Relaxed structures from a DFT study of a Ge dangling bond (backed by three Ge) near the interface of GeO2 on Ge(001)

They can include metastable forms and reference structures, such as a clean host or a free molecule. Learned potentials proposed many of the starting structures, and made any amorphous part.

A reaction's end (Ge124H7O63, charge -1), relaxed in HSE06:
194
Lattice="11.3532 0 0 0 11.3532 0 0.4811 -0.3806 28.5721" pbc="T T T"
O 1.316 1.103 0.018
O 8.166 2.048 0.018
O 5.062 4.827 0.177
O 5.864 0.543 0.596
O 8.63 8.239 0.842
O 3.191 2.84 0.911
H 11.216 5.433 1.086
Ge 4.077 9.363 1.139
Ge 2.167 7.526 1.24
Ge 9.834 9.46 1.349
Ge 7.247 1.359 1.363
Ge 2.032 1.638 1.543
Ge 4.311 4.045 1.575
Ge 10.239 4.364 1.571
Ge 7.472 7.162 1.721
Ge 2.964 5.685 2.742
Ge 0.274 8.369 2.651
Ge 3.158 11.133 2.727
Ge 8.662 11.188 2.681
Ge 0.229 2.76 2.812
Ge 5.727 8.465 2.83
Ge 5.941 2.782 2.874
Ge 8.775 5.608 3.045
Ge 10.11 1.273 4.122
Ge 1.571 9.887 4.145
Ge 4.504 1.262 4.198
Ge 1.603 4.231 4.218
Ge 4.444 6.955 4.249
Ge 7.233 9.858 4.194
Ge 7.298 4.174 4.337
Ge 10.265 7.057 4.279
Ge 3.058 2.749 5.56
Ge 8.741 2.695 5.625
Ge 2.999 8.435 5.577
Ge 8.724 8.467 5.586
Ge 0.147 11.245 5.6
Ge 0.24 5.6 5.707
Ge 5.834 5.565 5.7
Ge 5.897 11.266 5.676
Ge 1.6 1.338 6.972
Ge 10.139 4.147 7.045
Ge 7.302 7.032 7.009
Ge 4.436 9.828 7.022
Ge 7.317 1.319 7.08
Ge 4.432 4.126 7.082
Ge 1.649 7.025 7.086
Ge 10.103 9.855 7.068
Ge 3.008 -0.086 8.4
Ge 0.213 2.733 8.448
Ge 8.697 5.59 8.415
Ge 5.871 8.421 8.445
Ge 8.707 -0.093 8.511
Ge 5.878 2.725 8.476
Ge 3.041 5.579 8.497
Ge 0.181 8.421 8.463
Ge 7.293 4.189 9.849
Ge 1.621 9.846 9.844
Ge 4.42 1.306 9.851
Ge 10.156 1.329 9.894
Ge 1.605 4.149 9.898
Ge 4.479 7 9.893
Ge 10.102 6.986 9.866
Ge 7.263 9.835 9.902
Ge 0.222 -0.12 11.285
Ge 5.795 -0.113 11.287
Ge 3.04 2.724 11.305
Ge 8.731 2.799 11.252
Ge 5.874 5.557 11.304
Ge 11.517 5.572 11.286
Ge 3.046 8.446 11.271
Ge 8.687 8.399 11.3
Ge 7.225 1.4 12.568
Ge 1.61 7.015 12.643
Ge 1.65 1.265 12.722
Ge 4.442 4.157 12.738
Ge 7.261 6.98 12.728
Ge 10.149 9.814 12.686
Ge 10.127 4.169 12.751
Ge 4.403 9.842 12.779
Ge 8.643 -0.029 13.883
Ge 0.24 2.692 14.085
Ge 5.868 2.719 14.135
Ge 2.984 5.604 14.089
Ge 0.247 8.392 14.129
Ge 5.805 8.374 14.148
Ge 8.7 5.612 14.162
Ge 3.008 -0.11 14.276
Ge 7.327 9.875 15.313
Ge 10.082 1.252 15.364
Ge 1.643 4.123 15.502
Ge 7.272 4.167 15.547
Ge 4.539 1.267 15.65
Ge 4.297 7.023 15.614
Ge 10.196 6.974 15.569
Ge 1.567 9.787 15.724
Ge 9.183 8.963 16.566
Ge 10.905 10.783 16.734
Ge 8.951 2.881 16.763
Ge 3.354 3.031 16.916
Ge 11.358 5.263 16.895
Ge 5.657 5.449 16.871
Ge 6.027 11.122 16.913
O 10.099 4.093 17.292
Ge 2.961 8.397 17.256
O 4.505 4.253 17.507
H 6.91 0.613 17.829
H 0.587 5.609 18.246
O 6.437 6.382 18.17
O 8.41 8.853 18.169
O 8.451 2.132 18.293
O 10.818 0.164 18.364
O 2.579 2.43 18.39
Ge 4.705 9.698 18.39
O 2.087 7.422 18.53
O 10.672 7.511 19.273
O 3.954 11.008 19.305
O 6.749 3.85 19.559
Ge 9.202 8.405 19.65
O 5.513 8.678 19.599
O 1.109 9.722 19.628
Ge 6.384 7.177 19.725
Ge 0.952 7.992 19.743
Ge 8.246 2.958 19.805
Ge 11.101 10.782 19.911
Ge 2.64 2.918 20.06
O 9.648 3.914 20.148
O 3.868 4.128 20.291
O 1.136 3.691 20.441
O 7.976 7.458 20.424
O 9.742 9.834 20.505
Ge 5.526 4.364 20.713
O 5.679 6.088 20.91
Ge 3.979 0.168 20.956
O 11.568 0.666 21.005
O 2.917 1.536 21.078
O 8.032 1.846 21.129
Ge 10.973 3.847 21.274
O 5.608 0.635 21.364
O 1.202 7.59 21.415
O 10.887 5.407 21.99
O 3.496 10.204 21.976
Ge 6.585 1.859 22.111
O 5.905 3.47 22.163
O 10.71 2.713 22.56
O 5.658 8.365 22.579
Ge 11.294 1.078 22.678
Ge 0.414 6.699 22.709
Ge 4.417 9.433 23.239
O 10.139 -0.036 23.29
O 3.397 2.936 23.649
O 7.714 6.386 23.64
O 10.452 7.505 23.575
O 1.342 1.042 23.711
O 6.972 1.483 23.746
O 1.738 6.183 23.709
Ge 6.119 7.11 23.736
O 4.694 6.061 23.903
H 3.961 3.591 24.068
O 3.252 8.514 24.161
O 5.057 10.745 24.196
Ge 3.179 6.795 24.496
Ge 2.108 2.314 24.634
Ge 9.228 6.69 24.561
O 7.959 10.345 24.601
Ge 6.584 0.061 24.672
Ge 9.554 -0.307 24.921
O 0.956 3.581 24.911
O 9.997 5.202 25.049
O 6.053 8.143 25.148
O 10.471 9.758 25.623
H 9.512 0.957 25.755
Ge 11.172 4.31 25.993
O 8.727 7.591 25.981
O 2.803 1.662 26.09
O 3.007 6.301 26.155
O 6.455 0.635 26.309
O 1.671 10.404 26.437
Ge 7.098 7.975 26.519
O 10.34 2.994 26.796
O 0.705 7.807 26.752
H 3.892 8.809 26.869
Ge 11.618 9.474 26.881
H 4.132 8.113 26.96
Ge 2.651 0.292 27.142
O 0.663 5.172 27.253
O 6.428 6.589 27.316
Ge 1.764 6.559 27.412
O 6.892 9.435 27.449
O 4.197 10.918 27.505
Ge 5.945 10.923 27.59
O 8.164 4.372 27.741
Ge 9.393 3.229 28.264
O 10.937 9.845 28.446
Ge 6.986 5.428 28.51
